orthorhombic InAl2P3 (Pmm2), neutral P vacancy (site 4 of 4), 24-atom cell
functional: DFT (PBE)
remark: doubtful
net spin magnetisation per cell: 0.164 Bohr magnetons
largest local magnetic moment (spin contribution): 0.009 Bohr magnetons

monoclinic LaYNb2O8 (C2), P at the O position (site 2 of 4), 6.25% P
functional: DFT (PBEsol)
net spin magnetisation per cell: 1 Bohr magnetons
largest local magnetic moment (spin contribution): 0.246 Bohr magnetons

trigonal Na14Mn2O9 (P-3), neutral Na vacancy (site 3 of 3), 25-atom cell
functional: DFT (PBEsol)
net spin magnetisation per cell: 8.937 Bohr magnetons
largest local magnetic moment (spin contribution): 3.885 Bohr magnetons

orthorhombic HFeO2 (Pmn2_1), Ga at the Fe position, 1 in 8
functional: hybrid DFT (HSE06)
net spin magnetisation per cell: 7 Bohr magnetons
largest local magnetic moment (spin contribution): 0.903 Bohr magnetons

rhombohedral MnNiTi2O6 (R3), neutral Ti-on-Mn antisite defect, 40-atom cell
functional: DFT (PBE)
remark: doubtful: the moment doesn't fit the electron count, so bands are partly filled on this k-mesh
net spin magnetisation per cell: 12.19 Bohr magnetons
largest local magnetic moment (spin contribution): 3.851 Bohr magnetons

Bi2In2As3Br3, neutral Br vacancy (site 1 of 3) in a sheet, 20-atom cell
functional: rVV10
remark: doubtful
net spin magnetisation per cell: 0.366 Bohr magnetons
largest local magnetic moment (spin contribution): 0.039 Bohr magnetons

MoSSe, N at the S position in a sheet, under +1% of biaxial strain in its plane, 1 in 12
functional: DFT (PBEsol)
net spin magnetisation per cell: 1 Bohr magnetons
largest local magnetic moment (spin contribution): 0.193 Bohr magnetons

orthorhombic Al5P2As2Sb (Imm2), neutral interstitial Sb, 30-atom cell
functional: DFT (r2SCAN)
remark: doubtful: the moment doesn't fit the electron count, so bands are partly filled on this k-mesh
net spin magnetisation per cell: 0.559 Bohr magnetons
largest local magnetic moment (spin contribution): 0.062 Bohr magnetons

monoclinic Ga5As3Sb2 (Cm), neutral Ga vacancy (site 5 of 5), 30-atom cell
functional: DFT (PBEsol)
remark: doubtful: the moment doesn't fit the electron count, so bands are partly filled on this k-mesh
net spin magnetisation per cell: 0.532 Bohr magnetons
largest local magnetic moment (spin contribution): 0.053 Bohr magnetons

Sc9Al6C2N13 (Cm), far pair
functional: PW91
remark: doubtful: the moment doesn't fit the electron count, so bands are partly filled on this k-mesh
net spin magnetisation per cell: 0.592 Bohr magnetons
largest local magnetic moment (spin contribution): 0.117 Bohr magnetons

rhombohedral GaAl3O6 (R3), Ge at the Ga position, 1 in 4
functional: DFT (PBE)
net spin magnetisation per cell: 1 Bohr magnetons
largest local magnetic moment (spin contribution): 0.267 Bohr magnetons

Bi3SbSe3Te3, Sn substituting for Bi (site 1 of 3) in a sheet, 1 in 6
functional: DFT (PBE)
remark: doubtful: the moment doesn't fit the electron count, so bands are partly filled on this k-mesh
net spin magnetisation per cell: 0.777 Bohr magnetons
largest local magnetic moment (spin contribution): 0.140 Bohr magnetons